Calculated properties

HSE06 hybrid DFT predicts that a nearest-neighbor Va_Ga–In_Ga pair in GaN (gallium nitride) (charge -1, spin 1, about Cs symmetry, nucleus: In with 4 N at 2.04 to 2.19 Å, part of the defect, 4.57 Å from the atom with the most spin) (remark: the isotropic part lacks core polarization) has an A(¹¹⁵In) principal value (smallest in magnitude) of -15.9 MHz, a principal ¹¹⁵In hyperfine coupling constant of intermediate magnitude of -18.7 MHz and a largest-magnitude principal component of the indium-115 hyperfine interaction of -18.9 MHz. HSE06 hybrid DFT predicts that the As_O defect in bixbyite indium oxide (Ia-3) (charge +2, spin 1/2, about C1 symmetry, nucleus: In with 5 O at 2.08 to 2.22 Å and 1 As at 2.70 Å, 2.7 Å from the atom with the most spin) (remark: this charge is never the stable one; the isotropic part lacks core polarization) has an A(¹¹⁵In) principal value (smallest in magnitude) of 20.9 MHz, a principal ¹¹⁵In hyperfine coupling constant of intermediate magnitude of 23.1 MHz and a largest-magnitude principal component of the indium-115 hyperfine interaction of 66.6 MHz. HSE06 hybrid DFT predicts that In on Hf's site next to interstitial Cu in monoclinic HfO2 (P21/c) (charge +1, spin 1/2, about C1 symmetry, nucleus: In with 7 O at 2.11 to 2.38 Å and 1 Cu at 2.51 Å, part of the defect, 2.51 Å from the atom with the most spin) (remark: the isotropic part lacks core polarization) has an A(¹¹⁵In) principal value (smallest in magnitude) of -22.7 MHz, a principal ¹¹⁵In hyperfine coupling constant of intermediate magnitude of -23.1 MHz and a largest-magnitude principal component of the indium-115 hyperfine interaction of -25.0 MHz.